First-principles data

SrPt4As6 (C2/c)
functional: r²SCAN shifted to the HSE06 gap
long-wavelength index of refraction: 4.41
clamped-ion dielectric permittivity ε(∞): 19.4
real refractive index (589 nm): 4.91
static electronic birefringence: 0.209
optical birefringence at 589 nm: 0.366
direct optical absorption onset E_onset at 1 μm⁻¹: 0.75 eV

HfZr2Al4C6 (R-3m)
functional: r²SCAN
volume: 12.1 Å³/atom

Ca5AuGa2 (I4/mcm)
functional: r²SCAN
plasma frequency ω_p: 2.37 eV
Fermi-surface rms average of v_F: 3.04 ×10⁵ m/s
ρ_0λ product: 29.0 ×10⁻¹⁶ Ω m²
lowest free-carrier plasma energy: 2.34 eV
maximum Drude plasma frequency: 2.42 eV
figure of merit ρλ along the optimal transport axis: 27.9 ×10⁻¹⁶ Ω m²

Ni2BiS (I-42d)
functional: r²SCAN
ε_1 at 633 nm: -3.5
imaginary part of the relative permittivity at 633 nm: 21

Pd3Cu2Zn4 (C2/m)
functional: r²SCAN
minimum Pd–Zn interatomic distance: 2.53 Å
minimum Cu–Zn interatomic distance: 2.60 Å

La4InBiO (Cmcm)
functional: r²SCAN+rVV10
occupation n_2p per O atom: 4.7
DOS-weighted average of E − E_F over occupied O 2p states: -5.16 eV

YSc5Ni6 (Cmmm)
functional: r²SCAN
colour parameter L*: 66
CIELAB a*: 4
b* coordinate in CIELAB colour space: -3
CIELAB chroma C*: 5

AgBi2NbO6 (P21/c)
functional: r²SCAN
ΔH_f: -1.68 eV per atom